Computed values

SrSi6N8 [Imm2]
functional: HSE06 hybrid DFT
formation energy: -1.2 eV/atom

TlNb6Te3S5 [P-6]
functional: r²SCAN+rVV10, for the best-conducting or the mean polarisation
remark: above a zero of ε1 at 0.65 eV that is too damped to count
lowest plasmon energy (best-conducting or mean polarization): 20.36 eV

TcWTi (131) [Cmcm]
functional: r2SCAN meta-GGA
surface energy: 3.0 J/m2

Ti2V3C4 [C2/m]
functional: r2SCAN meta-GGA
relative width of the superconducting gap distribution on the Fermi surface (r2SCAN functional): 166 %
coherence length ξ of the defect-free superconductor calculated with the r2SCAN functional: 330 nm
clean-limit London penetration depth (r2SCAN): 77 nm
electron–phonon coupling constant times mean square phonon energy in r2SCAN: 974 meV²
logarithmic moment ω_log of the Eliashberg spectral function at the r2SCAN level: 37.2 meV